Computed values

Q: What does HSEsol give for IrNi5 [P-62m] (P = 8 GPa)?
A: The magnetic moment per atom is 0.81 μB/atom.